[DFT (PBEsol)] ordered Ta0.5Nb0.5C (space group R-3m): net magnetization = 0.00 μB per atom
[vdW-DF-cx] 1T-TiTe2: net magnetization = 0.00 μB per atom